hexagonal ZrO (P-62m) (+0.5% biaxial strain in the (0001) plane) was studied in r²SCAN, where its strain normal to the (0001) plane equals -0.346 %.
Ta$_2$NiMo$_6$ (C2/m) was studied in PET-OMat-S (machine-learned potential), where its volume equals 15.8 Å³ per atom.
CuRhSnSe4 (Imma) was studied in GGA-PBEsol, where its volume equals 21.3 Å³ per atom.
Within DD-RSH-CAM, C$_5$H$_6$N$_2$O$_4$ (P$\bar{1}$) (under biaxial strain of +1% in the (010) plane) is found to have a calculated band gap of 7.61 eV.